Computed values

As₄S₃ in Pnma, (102) surface plane by r2SCAN+rVV10 -> surface energy 0.2 J/m²